The Ni<sub>Fe</sub> defect in NbFeB<sub>4</sub> [No. 191] (1 in every 4 substituted) was studied in PBEsol, where its energy of substitution equals 0.53 eV.